Simulation summary

formula	space group	method	remark	volume [Å³ per atom]
Sr₆Se₂TeS₃	Cm	PBEsol	doubtful: it relaxed to a cell whose proportions differ from the given one's by over 8%	29.1
HfZr₃Ti₄As₄	Amm2	PBEsol	-	17.1
Cs₃Ag₃As₂	R3̄m	PBEsol	-	31.8
Mg₆NiO₈	Fm3̄m	r²SCAN	-	9.6
Sr6HfO8	Fm-3m	r²SCAN	-	17.4
Sc₆AsS₅	C2/m	HSE06	-	17.9
NiAl₄	I4/mmm	MACE-MPA-0 (machine-learned potential)	-	14.7
ordered Mo₀.₂₅W₀.₇₅Au₂	Imm2	EAM (force field)	-	17.6
BaBi₂O₆	Fddd	MACE-MPA-0 (machine-learned potential)	-	18.3
Mg₄WTe₃O₁₆	C2	PBEsol	-	11.1
Ag₄In₂SbAsSe₈	Cm	PBEsol	-	27.0
Ba₂Sr₂IrS₆	R32	AM05	-	25.0